DFT results

| Crystal | Space group | Theory | Formation energy referenced to the P63/mmc phases of Sr3BPO3 and Ba3BPO3 [meV/atom] |
|---|---|---|---|
| BaSr2BPO3 | #186 | MS-PBEl | -3.690 |